First-principles data

Calculations on BeZn₃SSe₃ in Cm with GLLB-SC yield a hole mass (harmonic mean over directions) of 0.353 m_e.
With mBEEF, we obtain for α-UCdO₄ ((0001) in-plane biaxial strain of +4.5%) a hole mass (harmonic mean over directions) of 2.282 m_e, an energy relative to the unstrained cell of 24.81 meV/atom and a mean in-plane stress, positive in tension of 6.479 GPa.
Calculations on anticotunnite lithium oxide (uniaxial strain ∥ [001]: +0.75%) with mBJ (remark: doubtful) yield a hole mass (harmonic mean over directions) of 1.918 m_e.
Calculations on C₄H₅F₃O₃ in P1̄ (at 6 gigapascals) with r2SCAN+D3(BJ)-ATM+SOC yield a hole mass (harmonic mean over directions) of 2.204 m_e.
With LMBJ, we obtain for KIrS₂ in R3̄m a hole mass (harmonic mean over directions) of 1.120 m_e.
With DFT (r2SCAN), we obtain for In₂GaAlO₆ in Cm (remark: doubtful) a hole mass (harmonic mean over directions) of 3.417 m_e.
Calculations on Pb₄HgS₅ in I4 with DFT (r2SCAN) yield a hole mass (harmonic mean over directions) of 0.335 m_e.
Calculations on Ga₃Al₂P₄As in R3m ((0001) in-plane biaxial strain of +0.5%) with MS1 yield a hole mass (harmonic mean over directions) of 0.259 m_e, an energy relative to the unstrained cell of 0.625 meV/atom and a mean in-plane stress, positive in tension of 0.970 GPa.